Relaxed structures from a DFT study of the C vacancy at the Si core of the 90° Shockley partial in SiC (F-43m)

They can include metastable forms and reference structures, such as a clean host or a free molecule. Learned potentials proposed many of the starting structures, and made any amorphous part.

The defect in the dipole's cell (C287Si288, charge +3, net moment 1 μB), relaxed in r2SCAN:
575
Lattice="15.0888 -15.1411 0.0158 16.9147 15.1411 -0.0209 0 0 12.3218" pbc="T T T"
C 15.711 -12.924 0.014
Si 17.449 -12.271 0.016
C 12.056 -10.418 0.013
C 17.394 -10.39 0.011
Si 13.835 -9.78 0.012
C 8.445 -7.887 0.02
C 13.825 -7.884 0.008
Si 10.247 -7.264 0.008
Si 15.609 -7.253 0.007
C 15.646 -5.362 0.004
C 20.93 -5.376 0.005
Si 22.704 -4.78 0.021
Si 6.632 -4.706 0.017
Si 12.103 -4.727 0.003
Si 17.435 -4.73 0.002
C 22.756 -2.898 0.022
C 27.852 -2.917 0.008
C 12.195 -2.829 0.002
C 6.61 -2.713 0.017
Si 2.886 -2.194 0.016
Si 14.042 -2.202 0.001
C 2.629 -0.304 0.037
C 14.264 -0.316 0.005
Si 0.808 0.327 0.006
C 16.265 2.211 -0.004
C 27.27 2.155 0.007
C 5.85 2.326 -0.004
Si 18.076 2.845 -0.007
Si 29.043 2.826 -0.004
C 12.85 4.747 0
C 18.151 4.737 0
C 23.548 4.68 0.03
Si 25.351 5.318 0.007
Si 14.624 5.372 -0.001
Si 19.952 5.356 0.005
C 9.343 7.246 -0.006
C 14.634 7.25 0.004
C 19.975 7.264 0.004
Si 11.109 7.857 0.017
Si 16.402 7.886 -0.001
Si 21.766 7.888 0.01
C 11.086 9.716 0.046
C 16.371 9.775 -0.003
C 21.756 9.818 0.001
Si 12.833 10.356 0.005
Si 18.134 10.409 -0.005
C 18.047 12.302 -0.012
Si 14.476 12.907 -0.016
Si 6.078 0.488 0.089
Si 10.824 0.458 0.056
Si 23.543 2.751 0.066
Si 24.527 -2.323 0.17
C 25.06 -0.5 0.607
Si 8.544 0.441 1.077
C 26.595 -0.495 1.318
C 8.429 2.301 1.438
C 13.055 -12.937 1.55
C 20.027 -10.348 1.541
C 16.492 -7.881 1.547
C 21.778 -7.876 1.538
Si 23.55 -7.286 1.548
Si 18.26 -7.242 1.546
C 12.969 -5.356 1.549
C 18.294 -5.365 1.543
Si 9.382 -4.733 1.538
Si 14.778 -4.733 1.546
Si 20.07 -4.747 1.545
C 20.151 -2.866 1.538
C 9.44 -2.778 1.508
C 14.878 -2.839 1.546
Si 11.349 -2.174 1.533
Si 16.7 -2.204 1.537
C 22.171 -0.381 1.487
C 16.922 -0.318 1.523
Si 13.446 0.334 1.543
Si 18.757 0.312 1.496
Si 30.175 0.311 1.514
C 3.257 2.239 1.541
C 13.617 2.214 1.534
C 18.952 2.2 1.526
Si 15.413 2.849 1.535
Si 20.792 2.802 1.532
Si 4.96 2.943 1.528
Si 10.184 2.935 1.512
C 15.485 4.734 1.539
C 20.844 4.709 1.543
C 26.244 4.662 1.542
C 10.208 4.781 1.529
Si 6.694 5.418 1.509
Si 11.984 5.378 1.54
Si 17.272 5.368 1.539
C 17.292 7.26 1.54
Si 13.749 7.872 1.545
Si 19.074 7.89 1.542
C 13.718 9.747 1.548
C 19.052 9.791 1.537
Si 15.467 10.394 1.537
Si 20.828 10.431 1.543
C 15.38 12.28 1.525
Si 17.116 12.93 1.526
C 16.899 14.822 1.522
Si 14.81 -12.293 1.554
C 14.739 -10.405 1.552
Si 11.132 -9.815 1.555
Si 16.501 -9.764 1.551
C 11.133 -7.894 1.552
Si 7.545 -7.255 1.564
Si 12.933 -7.261 1.551
C 23.546 -5.443 1.557
C 7.558 -5.305 1.556
Si 25.296 -4.836 1.624
C 3.849 -2.806 1.557
Si 21.927 -2.27 1.552
Si 26.97 -2.33 1.555
Si 5.622 -2.137 1.585
C 11.63 -0.296 1.553
C 5.333 -0.249 1.62
Si 3.449 0.361 1.566
Si 26.268 2.72 1.554
Si 22.652 5.32 1.569
C 11.987 7.237 1.553
C 22.668 7.25 1.552
C 25.268 -2.995 1.715
C 24.384 2.105 1.657
Si 23.921 0.23 1.869
C 8.927 -0.281 2.867
Si 8.549 -2.143 3.05
C 29.285 -0.338 3.014
Si 21.339 0.268 3.017
Si 27.403 0.262 2.965
Si 7.576 2.949 3.006
C 7.579 4.793 3.039
C 15.716 -12.924 3.094
Si 17.453 -12.272 3.099
C 12.052 -10.426 3.093
C 17.394 -10.395 3.091
Si 13.832 -9.784 3.091
Si 19.141 -9.742 3.088
C 8.444 -7.891 3.101
C 13.825 -7.889 3.089
C 19.132 -7.879 3.086
Si 10.241 -7.257 3.094
Si 15.609 -7.255 3.087
Si 20.896 -7.264 3.08
C 15.647 -5.366 3.084
C 20.906 -5.412 3.084
C 10.267 -5.322 3.09
Si 22.673 -4.841 3.09
Si 6.646 -4.666 3.104
Si 12.091 -4.716 3.09
Si 17.435 -4.732 3.082
C 22.679 -3.018 3.088
C 27.855 -2.904 3.102
C 12.163 -2.81 3.095
C 17.535 -2.846 3.077
C 6.643 -2.69 3.098
Si 2.875 -2.2 3.094
Si 14.026 -2.199 3.087
Si 19.328 -2.221 3.075
C 2.636 -0.305 3.096
C 14.247 -0.312 3.089
C 19.541 -0.334 3.053
Si 0.817 0.328 3.077
Si 16.085 0.325 3.073
Si 10.79 0.374 3.067
C 10.985 2.24 3.053
C 16.267 2.21 3.071
C 21.654 2.156 3.095
C 27.245 2.161 3.067
C 5.824 2.346 3.074
Si 18.079 2.84 3.069
Si 29.032 2.815 3.064
Si 12.778 2.859 3.071
C 12.837 4.733 3.08
C 18.153 4.734 3.076
C 23.544 4.678 3.13
Si 25.351 5.315 3.09
Si 9.343 5.402 3.068
Si 14.616 5.364 3.079
Si 19.953 5.353 3.082
C 9.339 7.249 3.078
C 14.629 7.243 3.083
C 19.976 7.262 3.081
Si 11.11 7.849 3.099
Si 16.398 7.882 3.08
Si 21.769 7.893 3.089
C 11.095 9.698 3.128
C 16.367 9.77 3.077
C 21.764 9.823 3.08
Si 12.831 10.358 3.094
Si 18.129 10.405 3.075
C 18.039 12.298 3.066
Si 14.47 12.915 3.057
Si 5.924 0.52 3.19
Si 23.531 2.751 3.186
Si 24.36 -2.347 3.267
C 23.845 -0.514 3.732
Si 8.145 0.528 4.338
C 22.304 -0.501 4.403
C 26.739 -0.382 4.55
C 13.04 -12.94 4.626
Si 14.804 -12.298 4.632
C 14.735 -10.409 4.632
C 20.031 -10.36 4.631
Si 11.15 -9.791 4.634
Si 16.498 -9.768 4.631
C 11.143 -7.881 4.63
C 16.489 -7.885 4.628
C 21.78 -7.879 4.619
Si 12.938 -7.255 4.628
Si 23.55 -7.278 4.635
Si 7.543 -7.249 4.642
Si 18.257 -7.246 4.624
C 12.975 -5.355 4.623
C 18.289 -5.372 4.624
C 23.548 -5.428 4.643
C 7.55 -5.31 4.638
Si 20.063 -4.761 4.622
Si 9.363 -4.683 4.633
Si 14.78 -4.732 4.623
C 20.137 -2.89 4.619
C 3.819 -2.829 4.629
C 14.883 -2.841 4.618
C 9.393 -2.74 4.625
Si 21.91 -2.327 4.61
Si 26.965 -2.273 4.633
Si 5.586 -2.173 4.637
Si 11.287 -2.165 4.645
Si 16.7 -2.204 4.616
C 16.921 -0.318 4.608
Si 13.418 0.346 4.628
Si 18.735 0.316 4.596
Si 30.153 0.308 4.574
Si 3.416 0.355 4.644
C 3.257 2.236 4.625
C 13.617 2.221 4.612
C 18.94 2.205 4.613
C 8.428 2.32 4.555
Si 15.417 2.849 4.612
Si 20.771 2.817 4.619
Si 26.339 2.801 4.64
Si 4.972 2.925 4.637
Si 10.196 2.918 4.597
C 15.486 4.734 4.618
C 20.836 4.718 4.627
C 26.28 4.707 4.625
C 10.21 4.769 4.607
Si 6.697 5.41 4.593
Si 11.985 5.376 4.623
Si 17.273 5.364 4.618
C 11.987 7.236 4.636
C 17.29 7.255 4.619
C 22.664 7.254 4.633
Si 13.751 7.869 4.626
Si 19.07 7.882 4.622
C 13.721 9.741 4.627
C 19.042 9.781 4.616
Si 15.467 10.396 4.616
Si 20.817 10.412 4.619
C 15.379 12.286 4.603
Si 17.116 12.93 4.605
C 16.898 14.824 4.589
Si 25.306 -4.824 4.682
C 25.283 -2.974 4.739
C 5.215 -0.289 4.682
C 11.51 -0.272 4.662
C 24.557 2.139 4.742
Si 22.645 5.332 4.651
Si 24.99 0.256 4.955
C 7.823 -0.291 5.992
Si 21.511 0.26 6.045
Si 8.325 -2.161 6.111
Si 19.338 -2.218 6.15
C 14.275 -0.314 6.144
C 19.626 -0.336 6.098
C 29.371 -0.34 6.131
Si 16.086 0.326 6.141
Si 27.57 0.261 6.084
C 21.686 2.158 6.136
C 11.059 2.344 6.149
Si 7.578 2.955 6.111
C 7.578 4.796 6.129
Si 9.346 5.4 6.147
C 18.042 12.3 6.149
Si 14.478 12.907 6.146
C 15.712 -12.925 6.173
Si 17.45 -12.275 6.177
C 12.056 -10.418 6.175
C 17.395 -10.394 6.171
Si 13.835 -9.78 6.174
Si 19.142 -9.732 6.165
C 8.444 -7.886 6.181
C 13.825 -7.884 6.17
C 19.139 -7.865 6.163
Si 10.242 -7.252 6.169
Si 15.609 -7.252 6.168
Si 20.907 -7.247 6.16
C 15.646 -5.362 6.165
C 20.93 -5.379 6.165
C 10.274 -5.332 6.156
Si 22.704 -4.782 6.181
Si 6.601 -4.711 6.178
Si 12.094 -4.722 6.16
Si 17.435 -4.729 6.162
C 22.756 -2.899 6.183
C 27.853 -2.916 6.169
C 6.532 -2.809 6.175
C 12.19 -2.824 6.152
C 17.537 -2.841 6.157
Si 2.881 -2.203 6.177
Si 14.035 -2.199 6.155
C 2.642 -0.309 6.191
Si 0.813 0.327 6.164
Si 6.049 0.377 6.201
C 16.268 2.212 6.152
C 27.27 2.155 6.169
C 5.872 2.26 6.155
Si 18.076 2.843 6.151
Si 23.542 2.752 6.227
Si 29.044 2.826 6.158
Si 12.824 2.904 6.157
C 18.15 4.734 6.159
C 23.548 4.68 6.191
C 12.862 4.764 6.163
Si 25.35 5.321 6.168
Si 14.631 5.381 6.161
Si 19.948 5.351 6.165
C 9.342 7.245 6.156
C 14.637 7.255 6.165
C 19.967 7.252 6.164
Si 11.109 7.858 6.179
Si 16.403 7.888 6.161
Si 21.755 7.879 6.17
C 11.086 9.716 6.207
C 16.369 9.776 6.158
C 21.735 9.787 6.161
Si 12.833 10.357 6.166
Si 18.131 10.407 6.156
Si 24.527 -2.323 6.331
Si 10.929 0.504 6.282
C 25.06 -0.5 6.769
Si 8.816 0.525 7.319
C 26.595 -0.494 7.479
C 9.414 -2.738 7.621
C 22.169 -0.38 7.648
C 8.445 2.328 7.632
C 13.057 -12.937 7.711
Si 14.813 -12.294 7.716
C 14.74 -10.406 7.712
C 20.03 -10.36 7.694
Si 11.131 -9.812 7.716
Si 16.502 -9.765 7.711
C 11.133 -7.889 7.711
C 16.493 -7.881 7.707
C 21.778 -7.876 7.699
Si 12.933 -7.258 7.709
Si 23.55 -7.284 7.709
Si 7.545 -7.244 7.723
Si 18.261 -7.242 7.704
C 12.969 -5.354 7.706
C 18.293 -5.364 7.702
C 23.546 -5.442 7.718
C 7.555 -5.301 7.713
Si 9.37 -4.676 7.671
Si 14.777 -4.73 7.704
Si 20.069 -4.747 7.704
C 20.15 -2.866 7.698
C 3.835 -2.815 7.723
C 14.878 -2.835 7.7
Si 21.927 -2.27 7.712
Si 26.97 -2.329 7.717
Si 5.61 -2.157 7.731
Si 11.347 -2.161 7.68
Si 16.699 -2.201 7.695
C 11.757 -0.303 7.727
C 16.925 -0.315 7.679
Si 13.509 0.331 7.706
Si 18.758 0.314 7.654
Si 30.181 0.312 7.676
Si 3.471 0.352 7.73
C 3.258 2.232 7.698
C 13.642 2.219 7.695
C 18.954 2.201 7.686
Si 26.268 2.721 7.715
Si 20.792 2.803 7.693
Si 4.966 2.921 7.678
Si 15.426 2.854 7.696
Si 10.205 2.963 7.684
C 15.493 4.738 7.7
C 20.844 4.709 7.704
C 26.244 4.663 7.703
C 10.219 4.8 7.697
Si 22.653 5.322 7.73
Si 6.691 5.418 7.666
Si 11.994 5.389 7.703
Si 17.276 5.369 7.7
C 11.992 7.246 7.716
C 17.293 7.26 7.702
C 22.669 7.251 7.713
Si 13.753 7.877 7.707
Si 19.073 7.889 7.702
C 13.721 9.751 7.71
C 19.048 9.788 7.699
Si 15.47 10.397 7.699
Si 20.823 10.424 7.699
C 15.383 12.283 7.688
Si 17.12 12.93 7.69
C 16.912 14.823 7.686
Si 25.297 -4.835 7.785
C 5.333 -0.263 7.777
C 24.383 2.106 7.818
C 25.268 -2.994 7.876
Si 23.92 0.231 8.03
C 9.134 -0.286 9.037
Si 27.405 0.263 9.125
Si 19.141 -9.742 9.241
C 13.825 -7.887 9.248
C 19.132 -7.879 9.242
Si 15.609 -7.254 9.246
Si 20.894 -7.261 9.24
Si 10.24 -7.249 9.247
C 15.647 -5.364 9.243
C 20.905 -5.41 9.244
C 10.266 -5.307 9.231
Si 12.094 -4.713 9.245
Si 17.434 -4.73 9.242
C 22.678 -3.017 9.249
C 12.174 -2.812 9.247
C 17.533 -2.844 9.238
Si 14.037 -2.193 9.244
Si 19.327 -2.22 9.235
Si 8.59 -2.118 9.181
C 19.539 -0.333 9.214
C 29.289 -0.337 9.174
Si 0.834 0.328 9.245
Si 16.104 0.327 9.24
Si 21.338 0.269 9.178
Si 10.902 0.355 9.227
C 11.013 2.238 9.213
C 16.277 2.213 9.236
C 27.246 2.161 9.227
C 5.812 2.361 9.236
Si 18.085 2.843 9.232
Si 29.033 2.815 9.224
Si 12.797 2.862 9.229
Si 7.553 2.987 9.154
C 12.846 4.736 9.24
C 18.157 4.737 9.238
C 7.579 4.817 9.21
Si 25.352 5.318 9.25
Si 9.349 5.413 9.232
Si 14.622 5.368 9.24
Si 19.956 5.357 9.243
C 14.633 7.246 9.245
C 9.34 7.257 9.242
C 19.98 7.266 9.242
Si 16.401 7.885 9.242
Si 21.773 7.899 9.247
C 16.37 9.773 9.24
C 21.772 9.832 9.24
Si 18.133 10.408 9.238
C 18.045 12.301 9.233
Si 14.472 12.916 9.219
C 15.719 -12.925 9.256
Si 17.457 -12.277 9.258
C 12.052 -10.425 9.252
C 17.396 -10.398 9.251
Si 13.833 -9.783 9.251
C 8.445 -7.887 9.261
Si 22.673 -4.84 9.251
Si 6.656 -4.649 9.253
C 27.856 -2.902 9.264
C 6.662 -2.661 9.257
Si 2.884 -2.196 9.259
C 2.662 -0.301 9.271
C 14.289 -0.309 9.263
C 21.654 2.157 9.257
Si 23.531 2.753 9.348
C 23.545 4.68 9.291
Si 11.113 7.853 9.261
C 11.096 9.701 9.29
Si 12.833 10.36 9.255
Si 24.36 -2.346 9.428
Si 5.96 0.513 9.356
C 23.844 -0.513 9.893
Si 8.093 0.628 10.162
C 22.303 -0.5 10.564
C 26.738 -0.381 10.709
Si 30.155 0.309 10.734
C 8.433 2.324 10.717
Si 10.203 2.912 10.748
C 16.9 14.825 10.75
C 13.041 -12.939 10.786
Si 14.805 -12.298 10.792
C 14.735 -10.408 10.792
C 20.026 -10.343 10.79
Si 11.151 -9.791 10.793
Si 16.499 -9.767 10.79
C 11.143 -7.878 10.787
C 16.489 -7.884 10.788
C 21.779 -7.867 10.781
Si 7.546 -7.25 10.801
Si 12.939 -7.255 10.787
Si 23.55 -7.272 10.797
Si 18.258 -7.246 10.784
C 12.974 -5.354 10.783
C 18.288 -5.371 10.783
C 23.548 -5.424 10.804
C 7.561 -5.298 10.797
Si 20.063 -4.76 10.782
Si 25.306 -4.822 10.844
Si 9.38 -4.715 10.783
Si 14.781 -4.731 10.784
C 20.136 -2.889 10.78
C 3.849 -2.812 10.796
C 14.885 -2.84 10.782
C 9.434 -2.728 10.777
Si 21.909 -2.326 10.771
Si 26.965 -2.272 10.793
Si 11.338 -2.165 10.8
Si 16.702 -2.202 10.78
Si 5.615 -2.124 10.793
C 11.574 -0.282 10.828
C 16.926 -0.317 10.781
Si 13.443 0.341 10.799
Si 18.738 0.317 10.763
Si 3.444 0.353 10.837
C 3.256 2.238 10.791
C 13.623 2.218 10.777
C 18.942 2.206 10.777
Si 20.773 2.818 10.782
Si 26.34 2.801 10.8
Si 4.957 2.945 10.782
Si 15.42 2.85 10.775
C 15.489 4.735 10.78
C 20.838 4.722 10.789
C 26.28 4.707 10.785
C 10.212 4.766 10.765
Si 22.646 5.334 10.812
Si 6.691 5.427 10.756
Si 11.987 5.374 10.782
Si 17.276 5.368 10.779
C 11.988 7.235 10.797
C 17.294 7.259 10.781
C 22.668 7.261 10.794
Si 13.752 7.869 10.786
Si 19.076 7.89 10.782
C 13.722 9.741 10.789
C 19.054 9.79 10.778
Si 15.468 10.397 10.778
Si 20.83 10.431 10.776
C 15.38 12.287 10.766
Si 17.118 12.932 10.767
C 25.283 -2.973 10.9
C 5.254 -0.252 10.896
C 24.557 2.14 10.903
Si 24.99 0.257 11.115
Si 21.512 0.26 12.208
Si 27.57 0.261 12.244
Si 19.14 -9.725 12.327
C 19.138 -7.861 12.326
Si 20.906 -7.242 12.323
C 10.278 -5.339 12.32
C 17.538 -2.843 12.32
Si 8.464 -2.381 12.313
Si 19.339 -2.218 12.312
C 19.628 -0.336 12.262
C 29.368 -0.34 12.29
Si 16.083 0.325 12.314
C 21.687 2.158 12.298
C 11.024 2.299 12.304
Si 12.803 2.881 12.315
Si 7.568 2.978 12.262
C 7.578 4.811 12.284
Si 9.347 5.401 12.304
